Computed values

Formula & Symmetry & Case & Theory & Result & experimental value \\
\hline
PdAuAgIn & P42/mmc & - & r2SCAN meta-GGA & density of states within about 0.2 eV of the Fermi energy 0.344 states/eV per atom & - \\
low-pressure Mg$_{3}$BN$_{3}$ & - & +0.8% biaxial strain parallel to (10$\bar{1}$0) & HSEsol & calculated minimum vertical band gap 2.455 eV & - \\
KSrBiBr$_{6}$ & P312 & - & PET-OMAD-S (machine-learned potential) & lowest zone-centre optic mode frequency (negative when imaginary) 18.68 1/cm & - \\
SrCO$_{3}$ & R3m & under uniaxial strain of +2% in the [1$\bar{1}$00] direction & r2SCAN+D3(BJ)-ATM & lowest zone-centre optic mode frequency (negative when imaginary) 144.1 1/cm; average high-frequency dielectric constant 2.735; direction-averaged n(0) 1.654 & unstrained SrCO3 (aragonite type, Pnma): refractive index 1.62 (average over the principal directions) \\
Sr2Pd3 & Immm & - & WC & density of states within about 0.2 eV of the Fermi energy 0.363 states/eV per atom & - \\
Pd$_{2}$PtSn$_{4}$ & C2/m & - & MACE-MPA-0 (machine-learned potential) & cell volume per atom 21.2 Å³/atom & - \\
Rb$_{2}$ZrCl$_{2}$I$_{4}$ & C2/m & +0.5% biaxial strain parallel to (001) & HSE06 hybrid DFT & calculated electronic band gap 2.95 eV & - \\
Mg$_{4}$STe$_{3}$ & Pmn2$_{1}$ & - & PBEsol+D3(BJ) & cell volume per atom 29.6 Å³/atom & - \\
MgCd$_{2}$HgSe$_{4}$ & Pmm2 & - & HSE12s & calculated electronic band gap 1.49 eV & - \\
HfScAu$_{8}$Zn$_{2}$ & P$\bar{1}$ & - & optPBE-vdW & cell volume per atom 18.2 Å³/atom & - \\
Cd2Zn2S3Se & Cmm2 & +1.2% uniaxial strain along [010] & DFT (PBEsol) & energy relative to the unstrained structure 0.656 meV atom⁻¹; uniaxial stress (+ tensile, − compressive) 0.775 GPa & - \\
Co$_{2}$AlGe & P4/mmm & - & PBEsol+SOC & density of states within about 0.2 eV of the Fermi energy 0.406 states/eV per atom; largest single-site spin moment (m$_{max}$) 0.611 μ_B; maximum absolute local orbital moment 0.021 μ_B & - \\
K$_{2}$YO$_{6}$Br & Fm$\bar{3}$m & - & BLYP & G$_{H}$ 67.47 GPa; Young's modulus (Voigt–Reuss–Hill average) 164.9 GPa; stiffness matrix element C11 201.8 GPa; stiffness matrix element C12 47.23 GPa; stiffness matrix element C44 61.62 GPa; Poisson's ratio ν$_{H}$ in the Hill approximation 0.222 & - \\
HfPt$_{4}$Se$_{9}$Te & P3m1 & +2.4% biaxial strain parallel to (0001) & rVV10 & density of states within about 0.4 eV of the Fermi energy 0.308 states/eV per atom; energy relative to the unstrained structure 11.47 meV atom⁻¹; average in-plane stress (σ$_{xx}$ + σ$_{yy}$)/2 (tensile > 0) 3.197 GPa & - \\
K₂RbH₂F & #139 & under biaxial strain of +1.5% in the (001) plane & M08-SO & calculated electronic band gap 6.62 eV & - \\
La$_{6}$Sb$_{3}$Se$_{2}$S & C2/m & under uniaxial strain of -3% in the [010] direction & CHGNet 0.3.0 (machine-learned potential) & energy relative to the unstrained structure 7.924 meV atom⁻¹; uniaxial stress (+ tensile, − compressive) -2.993 GPa & - \\